Simulation summary

* a-Si3N4 slab terminated by NH2 (4.3 nm⁻²) and NH (4.3 nm⁻²), reaction N-H* + MoO2Cl2 → N-MoO2Cl* + HCl at a full inhibitor layer of butyltrihydroxysilane (bound by Si(nBu)(OH)3 + NH2* → SiC4H11O3* + NH3; 3.4 per nm²), 1.16 nm² surface unit cell: rev-vdW-DF2//r2SCAN+rVV10 (remark: not checked against measurements; its edge-sharing tetrahedra may be unusually reactive; one patch of a glass that a learned potential made; other bonds change too; the separated products may be too high; the slab has a lower form) net reaction energy with reactants and products at infinite separation 1.65 eV
* SiClF* dissociation to SiF* + Cl* over the Ru/Si-terminated CsCl-type RuSi(110) slab: r2SCAN+rVV10//rev-vdW-DF2 (remark: not checked against measurements) energy of reaction with all species adsorbed separately 0.51 eV
* O-covered TiN(111) (1 ML O in the sites the next N layer would occupy), 1/3 of the O carrying H, reaction RuCp2 → C10H9Ru* + H* (by C-H scission; RuCp2 = bis(cyclopentadienyl)ruthenium), 0.93 nm² surface unit cell: r2SCAN+rVV10 (remark: not checked against measurements) ΔE_rxn (separated reactants → adsorbed products) 1.12 eV
* the reaction TiBr4* + H* → TiBr3* + HBr* on Si-terminated C54-TiSi2(111): rev-vdW-DF2 (remark: this method puts whole depositions too far uphill) energy of reaction with all species adsorbed separately 0.95 eV